Crystal  Case  Method  Remark  Nuclear quadrupole coupling constant C_Q of ¹⁷O [MHz]
underdense amorphous InGaZnO4 of density 5.24 g/cm³  O atom (bonded to 1 In, 1 Ga and 1 Zn at 1.81 to 2.04 Å), defect-free, melt-quenched sample 7  HSE06 on r2SCAN geometries  such values missed their lab check; a learned potential made the glass  5.96